r²SCAN run on Ga₂PSb (P3m1), ε_[11̄00] = -0.5%, uniaxial finished: volume = 24.3 Å³ per atom